First-principles data

PBEsol predicts that amorphous-phase Ru35Mo65 (formed by rapid cooling of the melt) (remark: not fully relaxed; a learned potential made the glass) has a typical distance from Ru to the nearest Ru of 2.59 Å, a typical distance from Ru to the nearest Mo of 2.52 Å and a typical distance from Mo to the nearest Mo of 2.56 Å.